Calculated properties

Hole carriers in ordered MgTe0.75Se0.25 (P-4m2) was studied in HSE06+SOC, where its Seebeck coefficient α for a doping density of 1e+18/cm³ at room temperature equals 487 μV/K, its Seebeck coefficient α for a doping density of 1e+19/cm³ at room temperature equals 298 μV/K, its Seebeck coefficient α for a doping density of 1e+20/cm³ at room temperature equals 153 μV/K and its Seebeck coefficient α for a doping density of 1e+21/cm³ at room temperature equals 58 μV/K.

Within r2SCAN+SOC, hole carriers in BaSn3O4 (P-62c) is found to have a Seebeck coefficient α for a doping density of 1e+18/cm³ at room temperature of 567 μV/K, a Seebeck coefficient α for a doping density of 1e+19/cm³ at room temperature of 369 μV/K, a Seebeck coefficient α for a doping density of 1e+20/cm³ at room temperature of 180 μV/K and a Seebeck coefficient α for a doping density of 1e+21/cm³ at room temperature of 48 μV/K.

N-type carriers in C6H16N2O10Te2V2 (P-1) was studied in HSE06+SOC, where its Seebeck coefficient α for a doping density of 1e+18/cm³ at room temperature equals -684 μV/K, its Seebeck coefficient α for a doping density of 1e+19/cm³ at room temperature equals -485 μV/K, its Seebeck coefficient α for a doping density of 1e+20/cm³ at room temperature equals -285 μV/K and its Seebeck coefficient α for a doping density of 1e+21/cm³ at room temperature equals -83 μV/K.

Within HSE06+SOC, n-type carriers in 4H-stannic sulfide is found to have a Seebeck coefficient α for a doping density of 1e+18/cm³ at room temperature of -487 μV/K, a Seebeck coefficient α for a doping density of 1e+19/cm³ at room temperature of -292 μV/K, a Seebeck coefficient α for a doping density of 1e+20/cm³ at room temperature of -120 μV/K and a Seebeck coefficient α for a doping density of 1e+21/cm³ at room temperature of -36 μV/K.

Hole carriers in ZnV2O2F8 (P-1) was studied in r2SCAN+SOC (remark: The holes are so heavy that they may hop rather than move in bands, which the calculation assumes), where its Seebeck coefficient α for a doping density of 1e+18/cm³ at room temperature equals 762 μV/K, its Seebeck coefficient α for a doping density of 1e+19/cm³ at room temperature equals 564 μV/K, its Seebeck coefficient α for a doping density of 1e+20/cm³ at room temperature equals 366 μV/K and its Seebeck coefficient α for a doping density of 1e+21/cm³ at room temperature equals 174 μV/K.

Within HSE06+SOC, hole carriers in CaMgNiH4 (P2_13) is found to have a Seebeck coefficient α for a doping density of 1e+18/cm³ at room temperature of 728 μV/K, a Seebeck coefficient α for a doping density of 1e+19/cm³ at room temperature of 530 μV/K, a Seebeck coefficient α for a doping density of 1e+20/cm³ at room temperature of 332 μV/K and a Seebeck coefficient α for a doping density of 1e+21/cm³ at room temperature of 140 μV/K.

Electrons in monoclinic Cu2SiS3 (Cc) was studied in r2SCAN+SOC, where its Seebeck coefficient α for a doping density of 1e+18/cm³ at room temperature equals -352 μV/K, its Seebeck coefficient α for a doping density of 1e+19/cm³ at room temperature equals -178 μV/K, its Seebeck coefficient α for a doping density of 1e+20/cm³ at room temperature equals -113 μV/K and its Seebeck coefficient α for a doping density of 1e+21/cm³ at room temperature equals -73 μV/K.

Within r2SCAN+SOC, n-type carriers in Ag8SF6 (R-3) (remark: The undoped crystal's own electrons and holes change the coefficient by 10 μV/K or more up to 10¹⁹ per cm³ at 600 K and up to 10¹⁹ at 900 K, and the second set's often at heavier doping and lower temperature too. Those values hang on the gap, and on giving electrons and holes the same relaxation time. r2SCAN usually makes a gap too narrow. HSE06 gives these bands a gap of 1.08 eV) is found to have a Seebeck coefficient α for a doping density of 1e+18/cm³ at room temperature of -366 μV/K, a Seebeck coefficient α for a doping density of 1e+19/cm³ at room temperature of -183 μV/K and a Seebeck coefficient α for a doping density of 1e+20/cm³ at room temperature of -57 μV/K.

Holes in Ag2CdSiO4 (I-4) was studied in r2SCAN+SOC (remark: The undoped crystal's own electrons and holes change the coefficient by 10 μV/K or more up to 10¹⁸ per cm³ at 300 K, up to 10¹⁹ at 600 K and up to 10²⁰ at 900 K, and the second set's often at heavier doping and lower temperature too. Those values, of which some even have their sign reversed, hang on the gap, and on giving electrons and holes the same relaxation time. r2SCAN usually makes a gap too narrow. HSE06 gives these bands a gap of 1.24 eV), where its Seebeck coefficient α for a doping density of 1e+18/cm³ at room temperature equals 449 μV/K, its Seebeck coefficient α for a doping density of 1e+19/cm³ at room temperature equals 337 μV/K, its Seebeck coefficient α for a doping density of 1e+20/cm³ at room temperature equals 156 μV/K and its Seebeck coefficient α for a doping density of 1e+21/cm³ at room temperature equals 42 μV/K.

Within HSE06+SOC, hole carriers in SrGe2O5 (P-1) is found to have a Seebeck coefficient α for a doping density of 1e+18/cm³ at room temperature of 718 μV/K, a Seebeck coefficient α for a doping density of 1e+19/cm³ at room temperature of 520 μV/K, a Seebeck coefficient α for a doping density of 1e+20/cm³ at room temperature of 323 μV/K and a Seebeck coefficient α for a doping density of 1e+21/cm³ at room temperature of 135 μV/K.

Hole carriers in cadmium silicon diphosphide chalcopyrite was studied in HSE06+SOC, where its Seebeck coefficient α for a doping density of 1e+18/cm³ at room temperature equals 413 μV/K, its Seebeck coefficient α for a doping density of 1e+19/cm³ at room temperature equals 238 μV/K, its Seebeck coefficient α for a doping density of 1e+20/cm³ at room temperature equals 150 μV/K and its Seebeck coefficient α for a doping density of 1e+21/cm³ at room temperature equals 88 μV/K.

Holes in SrCuAs (P63/mmc) was studied in HSE06+SOC, where its Seebeck coefficient α for a doping density of 1e+18/cm³ at room temperature equals 300 μV/K, its Seebeck coefficient α for a doping density of 1e+19/cm³ at room temperature equals 143 μV/K and its Seebeck coefficient α for a doping density of 1e+20/cm³ at room temperature equals 64 μV/K.

Within r2SCAN+SOC, n-type carriers in C5H6BiCl4N (Cc) is found to have a Seebeck coefficient α for a doping density of 1e+18/cm³ at room temperature of -600 μV/K, a Seebeck coefficient α for a doping density of 1e+19/cm³ at room temperature of -403 μV/K, a Seebeck coefficient α for a doping density of 1e+20/cm³ at room temperature of -215 μV/K and a Seebeck coefficient α for a doping density of 1e+21/cm³ at room temperature of -55 μV/K.

N-type carriers in Rb2SnCl6 (rubidium hexachlorostannate(IV)) (Fm-3m) was studied in HSE06+SOC, where its Seebeck coefficient α for a doping density of 1e+18/cm³ at room temperature equals -396 μV/K, its Seebeck coefficient α for a doping density of 1e+19/cm³ at room temperature equals -206 μV/K and its Seebeck coefficient α for a doping density of 1e+20/cm³ at room temperature equals -66 μV/K.

N-type carriers in α-yttrium sulfofluoride (P4/nmm) was studied in r2SCAN+SOC, where its Seebeck coefficient α for a doping density of 1e+18/cm³ at room temperature equals -393 μV/K, its Seebeck coefficient α for a doping density of 1e+19/cm³ at room temperature equals -203 μV/K and its Seebeck coefficient α for a doping density of 1e+20/cm³ at room temperature equals -63 μV/K.

N-type carriers in TiRuGe (Ima2) was studied in r2SCAN+SOC (remark: The undoped crystal's own electrons and holes change the coefficient by 10 μV/K or more up to 10²¹ per cm³ at 300 K, up to 10²¹ at 600 K and up to 10²¹ at 900 K, and the second set's often at heavier doping and lower temperature too. Those values, of which some even have their sign reversed, hang on the overlap, and on giving electrons and holes the same relaxation time. HSE06 gives these bands no gap), where its Seebeck coefficient α for a doping density of 1e+18/cm³ at room temperature equals 1 μV/K, its Seebeck coefficient α for a doping density of 1e+19/cm³ at room temperature equals 1 μV/K, its Seebeck coefficient α for a doping density of 1e+20/cm³ at room temperature equals 1 μV/K and its Seebeck coefficient α for a doping density of 1e+21/cm³ at room temperature equals -1 μV/K.